{"formula": "cubic Ga3RuY", "sg": "Pm-3m, No. 221", "case": "Ge substituting for Ga (14-fold site), 1 in every 18 substituted", "xc": "r2SCAN meta-GGA", "length of lattice vector a [Å]": 6.382, "average of the 14 shortest interatomic distances from the doping site [Å]": 3.205, "per-atom volume change ΔV/V0 [%]": -0.297}
{"formula": "orthorhombic As3Ga2In", "sg": "Pmm2, No. 25", "case": "neutral Ga-on-In antisite defect, cell size N_atoms = 24", "xc": "DD-r2SCANH", "calculated largest Eg near the Fermi energy [eV]": 0.802, "calculated gap between the highest occupied and lowest unoccupied levels [eV]": 0.802}